Calculated properties

formula & symmetry & expt. & functional & result \\
\hline
divanadium nitride (V$_{2}$N) & Pnnm, no. 58 & V2N (P-31m): density = 5.99 g/cm³ & r2SCAN & density 6.22 g/cm³; cohesive energy 5.79 eV/atom; states at Fermi level 0.596 per eV per atom \\
calcium orthoarsenate (Ca$_{3}$(AsO$_{4}$)$_{2}$) & P2$_{1}$/c, no. 14 & Ca3(AsO4)2 (R3c): density = 3.62 g/cm³ (293 K) & r2SCAN+rVV10 & density 3.50 g/cm³; energy above competing phases 50 meV/atom; cohesive energy 5.23 eV/atom \\
Bi3 Se4 & R$\bar{3}$m, no. 166 & - & r2SCAN+D4 & density 7.62 g/cm³; energy above competing phases 78 meV/atom; states at Fermi level 0.38 per eV per atom \\
spinel cadmium thiochromite & Fd$\bar{3}$m, no. 227 & density = 4.243 g/cm³ (spinel, 298 K) & r2SCAN & density 4.21 g/cm³; energy above competing phases -38 meV/atom; cohesive energy 3.85 eV/atom \\